Task: estimate the DFT (PBEsol) result for C40 MoSi2 (+1.2% biaxial strain in the (0001) plane).
Answer: total energy per atom referenced to zero strain 4.894 meV atom⁻¹ and avg. in-plane stress (+ = tension) 4.912 GPa

Q: What does DFT (LDA) give for omega-WB2 (-0.8% biaxial strain in the (10-10) plane)?
A: The mean density of states in a window of roughly ±0.4 eV centred on E_F is 0.253 states/eV per atom, the total energy per atom referenced to zero strain is 2.847 meV atom⁻¹ and the avg. in-plane stress (+ = tension) is -6.679 GPa.

Q: What does SevenNet-l3i5 (machine-learned potential) give for Lu2Sn2O7 in C2/m?
A: The Voigt–Reuss–Hill shear modulus is 36.19 GPa, the Hill Young's modulus E_H is 98.08 GPa, the isotropic Poisson ratio (VRH) is 0.355, the aggregate compressional wave velocity V_P is 4.908 km/s, the S-wave velocity of the polycrystalline material is 2.326 km/s and the θ_D from elastic constants is 310.6 K.

Task: estimate the DFT (PBEsol) result for Sn3GeO8 in I-42m.
Answer: V/N 11.1 Å³/atom

Task: estimate the DFT (PBE) result for Ti3MoN2 in C2.
Answer: computed band gap E_g 0.00 eV

Q: What does PET-OMAD-S (machine-learned potential) give for MgScGe2 in Amm2 (+1.6% biaxial strain in the (001) plane)?
A: The V/N is 19.2 Å³/atom.

Task: estimate the hybrid DFT (HSE06) result for rutile GeO2 in P42/mnm (-0.5% biaxial strain in the (001) plane).
Answer: computed band gap E_g 3.23 eV
As measured, unstrained GeO2 (rutile, P42/mnm) has a band gap of 4.68 eV.

Task: estimate the HSE06@PBE result for K2HgO2 in I4/mmm (-3% biaxial strain in the (110) plane, other dimensions held).
Answer: computed minimum direct band gap 3.831 eV